La2Si2O7 in C2/c by HSE06 hybrid DFT => calculated E<sub>gap</sub> 6.04 eV